First-principles data

SnSi2C3 (space group P3m1) / PET-OMAD-S (machine-learned potential) (remark: doubtful: it includes the strain energy of another functional's geometry) / energy of formation: 0.53 eV/atom
TiVO3 (space group R-3), -1% biaxial strain in the (0001) plane / DFT (PBE) (remark: not the ground state) / net moment: 0.26 μB/atom
FeGeO₃ (space group C2/c), (001) in-plane biaxial strain of -1.5% / HSE03 / largest spin moment on one atom: 3.488 μB
AlGaP₂ (space group P-4m2), (001) in-plane biaxial strain of +1.5% / DFT (PBE) (remark: without LO-TO splitting) / top optical phonon: 431 cm-1